{"compound": "CuFe2S3", "space_group": "#62", "system": "neutral Cu vacancy (V_Cu), cell size N_atoms = 24", "method": "HSE12s", "net spin moment of the cell [μB]": 15, "largest spin moment on one atom [μB]": 2.900}
{"compound": "Sc3URe8", "space_group": "P3m1", "system": "neutral Re vacancy (site 3 of 4), 36-atom cell", "method": "LDA", "density of states within about 0.4 eV of the Fermi level [states/eV per atom]": 1.192, "spin polarisation near the Fermi level [%]": 7.86, "net spin moment of the cell [μB]": 2.182, "largest spin moment on one atom [μB]": 0.572}
{"compound": "distrontium silicate(010)", "space_group": "#70", "system": "7.6 Å thick film", "method": "HSE", "ionization energy [eV]": 5.90}
{"compound": "Mo3Ir", "space_group": "#223", "system": "Hf incorporated on the Mo sublattice (Hf_Mo), 1-in-24 replacement", "method": "GGA-PBEsol", "substitution energy [eV]": -0.59}
{"compound": "BaMg5Al2", "space_group": "Immm", "system": "Si substituting for Al, 1 in 16", "method": "r²SCAN", "substitution energy [eV]": -0.49}
{"compound": "Rb3OI", "space_group": "#194", "system": "S incorporated on the I sublattice (S_I), 1-in-6 replacement", "method": "r²SCAN", "lattice constant a [Å]": 7.701, "lattice constant c [Å]": 6.775, "mean distance from the doped site to its 18 nearest neighbours [Å]": 4.132, "change in volume per atom [%]": -5.106}
{"compound": "MnBiS2Cl", "space_group": "#62", "method": "r2SCAN+rVV10", "remark": "not the ground state", "largest spin moment on one atom [μB]": 4.511}
{"compound": "ordered InSe0.75S0.25", "space_group": "#6", "system": "two-dimensional structure, 2 layers thick", "method": "rVV10", "mean electron mass [m_e]": 0.15}
{"compound": "YNiZn11", "space_group": "#2", "method": "WC", "density of states within about 0.4 eV of the Fermi level [states/eV per atom]": 0.362}
{"compound": "Nb14VSn", "space_group": "P4/mmm", "method": "r²SCAN", "lattice constant a [Å]": 6.607, "lattice constant c [Å]": 6.588}
{"compound": "CSi7", "space_group": "C2/m", "system": "(100) surface, 7.5 Å film", "method": "vdW-DF-cx", "density of states within about 0.2 eV of the Fermi level [states/eV per atom]": 0.336}
{"compound": "MgHfAs2", "space_group": "R-3m", "system": "(11-20) surface, 11.4 Å film", "method": "HSE", "remark": "doubtful: it includes the strain energy of another functional's geometry", "surface energy [J/m2]": 1.09}
{"compound": "Zr2Ag4Zn3(001)", "space_group": "#69", "system": "6.7 Å thick film", "method": "r²SCAN", "density of states within about 0.2 eV of the Fermi level [states/eV per atom]": 0.777}
{"compound": "PuSb", "space_group": "Fm-3m", "system": "(001) surface, 6.1 Å film", "method": "SevenNet-l3i5 (machine-learned potential)", "surface energy [J/m2]": 0.22}
{"compound": "Ti2Pt2Pd(100)", "space_group": "#127", "system": "3.6 Å thick film", "method": "GGA-PBEsol", "density of states within about 0.2 eV of the Fermi level [states/eV per atom]": 1.520}
{"compound": "Ti2STe3", "space_group": "Pm", "system": "Sb substituting for Te (site 2 of 3), 1 in 12", "method": "PET-OMat-S (machine-learned potential)", "remark": "doubtful: it includes the strain energy of another functional's geometry", "substitution energy [eV]": 1.14}
{"compound": "Ni2AuIn2", "space_group": "#127", "method": "MACE-MPA-0 (machine-learned potential)", "bulk modulus [GPa]": 93}
{"compound": "pyrochlore calcium pyroniobate", "system": "Mo incorporated on the Nb sublattice (Mo_Nb), 1-in-8 replacement", "method": "GGA-PBEsol", "net spin moment of the cell [μB]": 1, "largest spin moment on one atom [μB]": 0.494}
{"compound": "CoPt5", "space_group": "#189", "method": "GGA-PBEsol", "net moment [μB/atom]": 0.67}
{"compound": "NbCrN", "space_group": "P4/nmm", "system": "W substituting for Nb, 1 in 8", "method": "r²SCAN", "density of states within about 0.4 eV of the Fermi level [states/eV per atom]": 0.384}
{"compound": "WRh2Co", "space_group": "#40", "system": "neutral Co antisite on the W site (Co_W), cell size N_atoms = 32", "method": "GGA-PBEsol", "mean outward shift of the defect site's first shell of neighbours [Å]": -0.010, "largest shift of a host atom [Å]": 0.022}
{"compound": "HfIrCoAl", "space_group": "#119", "method": "HSE", "density of states within about 0.4 eV of the Fermi level [states/eV per atom]": 0.202, "spin polarisation near the Fermi level [%]": 96.55, "largest spin moment on one atom [μB]": 1.586}
{"compound": "Nb5Mo4Al(110)", "space_group": "#123", "system": "9.1 Å thick film", "method": "r2SCAN+SOC", "density of states within about 0.2 eV of the Fermi level [states/eV per atom]": 0.796}
{"compound": "MgSn2O3", "space_group": "#59", "system": "two-dimensional structure, 2 layers thick", "method": "HSE06+D3", "ionization energy [eV]": 4.78}